DFT results

## Ta8Pt (Fmmm, orthorhombic), (001) surface, 20.5 Å thick
DFT-r2SCAN results
density of states within about 0.2 eV of the Fermi energy: 0.905 states/eV per atom

## LaPtPd4 (Cmmm)
SG4 results
K_0: 160 GPa

## arsenic(III) oxide (C2, monoclinic), germanium substituting for arsenic, 1/12 substitution
r²SCAN+D3(BJ) results
substitution energy: 0.62 eV

## Ga3AlBAs5 (Cm), (010) surface, 3.9 Å film
sX-LDA results
calculated band gap: 2.01 eV